Computed values

Q: What does GGA-PBEsol give for a Fe_Ni[0] center in Fe-Ni compound FeNi2 (P-3m1) (supercell of 27 atoms, under iron-rich conditions)?
A: The energy of formation is 0.10 eV.

Task: estimate the SCAN+rVV10 result for a neutral Hf interstitial in Hf2SeTe3 (P-3m1) (36-atom cell, from the pure elements).
Answer: energy of formation -0.13 eV